Computed values

r2SCAN+rVV10 predicts that a freestanding (10$\bar{1}$0)-oriented α-Ga$_{2}$O$_{3}$ (corundum structure, R$\bar{3}$c) film 10 cation layers thick (indexing cell 5.0 Å × 5.0 Å × 13.4 Å, HF uptake of 3 per 67 Å² per side) (remark: not checked against measurements) has a tensile (+) or compressive (−) surface stress along the cell's 4.99 Å axis of 0.36 N/m, a transverse surface stress (90° to the 4.99 Å cell axis, tensile > 0) of 1.08 N/m and an abs. shear surface stress (along the 4.99 Å cell axis) of 0.09 N/m.